Calculated properties

[HSE06] alpha-GaN, Pt-on-Ga substitution (Pt_Ga), charge 0, spin 3/2, about C3v symmetry, nucleus: Ga with 4 N at 1.94 to 1.95 Å, 6.38 Å from the atom with the most spin, mean of 6 alike (remark: the isotropic part lacks core polarization): ⁶⁹Ga A-tensor eigenvalue of least magnitude = 1.13 MHz, ⁶⁹Ga A-tensor eigenvalue of intermediate magnitude = 1.19 MHz, principal value of A(⁶⁹Ga) with the greatest magnitude = 1.79 MHz